Calculated properties

Q: What does DFT-r2SCAN give for Ni3AuP8 (R-3, no. 148)?
A: The reflectance (450 nm) is 58 %, the reflectance (550 nm) is 56 %, the reflectance (633 nm) is 53 % and the reflectance (650 nm) is 53 %.